{"compound": "B2H6 on the (0001) face of hydroxylated hexagonal La2O3 with 10.0 OH/nm²", "system": "molecular adsorbate, areal density 0.83 nm⁻²", "method": "r2SCAN+rVV10", "remark": "one of several forms of this termination; the surface is metastable, as it has a lower form; at best metastable, as a reacted form is lower in r2SCAN+rVV10", "slab deformation energy [eV]": 0.04, "adsorbate contribution to the deformation energy [eV]": 0.01, "ΔE_int of the deformed adsorbate and slab [eV]": -0.44, "ΔEc,nl on adsorption (nonlocal dispersion term) [eV]": -0.22}